| crystal | space group | system | method | energy relative to the unstrained cell [meV/atom] | uniaxial stress, positive in tension [GPa] |
|---|---|---|---|---|---|
| boron subphosphide (B6P) | R-3m | +0.5% [0001] uniaxial strain | PBE | 0.247 | 1.916 |
| CsRbSnI6 | F-43m | +0.75% uniaxial strain along [111] | PET-OMAD-S+D3(BJ) (machine-learned potential) | 0.205 | 0.223 |